DFT results

Formula, Space group, System, Theory, Result
NaTiSe4, "P2_1/c, monoclinic", +2% isotropic strain within the (010) plane, PET-MAD-S 1.6 (machine-learned potential), strain energy per atom 3.290 meV atom⁻¹; mean in-plane stress (negative in compression) 1.065 GPa
P2-sodium cobalt oxide, -, +1.5% shear deformation between [1-100] and [0001], PET-OMAD-S+D3(BJ) (machine-learned potential), strain energy per atom 0.429 meV atom⁻¹; shear stress τ 1.009 GPa
GeSi6C, Amm2, +1.5% uniaxial strain along [001], PET-MAD-S 1.6 (machine-learned potential), strain energy per atom 1.632 meV atom⁻¹; longitudinal stress in uniaxial tension (+) or compression (−) 1.979 GPa
WNiP, "P-62m, hexagonal", -1.2% uniaxial deformation along [0001], MACE-MPA-0 (machine-learned potential), strain energy per atom 0.750 meV atom⁻¹; longitudinal stress in uniaxial tension (+) or compression (−) -1.567 GPa
scheelite-type ScVO4, I41/a, -1.6% uniaxial strain along [110], PBEsol, strain energy per atom 0.274 meV atom⁻¹; longitudinal stress in uniaxial tension (+) or compression (−) -0.479 GPa
YCoGa5, "P4/mmm, tetragonal", +1.5% isotropic strain within the (001) plane, MACE-MPA-0 (machine-learned potential), strain energy per atom 3.849 meV atom⁻¹; mean in-plane stress (negative in compression) 2.286 GPa
Zr2NbSi2, "P4/mbm, tetragonal", -1.2% uniaxial deformation along [110], MACE-MPA-0 (machine-learned potential), strain energy per atom 1.977 meV atom⁻¹; longitudinal stress in uniaxial tension (+) or compression (−) -2.981 GPa
Mg2Ni2Si3, "C2/m, monoclinic", +2% uniaxial deformation along [100], PET-OMAD-S (machine-learned potential), strain energy per atom 2.759 meV atom⁻¹; longitudinal stress in uniaxial tension (+) or compression (−) 3.057 GPa